Simulation summary

K3LuV2O8 (P-3m1) by hybrid DFT (HSE06) → theoretical Eg 5.00 eV
La2Mo2O7 (I41/a, no. 88) by r²SCAN+U → conduction-band density-of-states effective mass 1.2 mₑ, Nc at 300 K 3.2e+19 cm⁻³, CB1–CB2 separation within the CBM spin channel 0.46 eV, energy separation to the opposite-spin conduction band minimum 1.34 eV, hole effective mass 1.9 mₑ, hole density-of-states effective mass 3.9 mₑ
TiV4Fe5 (P4/mmm, no. 123) by DFT (r2SCAN) → d ln M/d ln V 2.53, modulus of hydrostatic compression 113 GPa
Mg3Pd4Sn2 (P-3m1) by DFT (r2SCAN) → electronic density of states at the Fermi level N(EF) 0.29 per eV per atom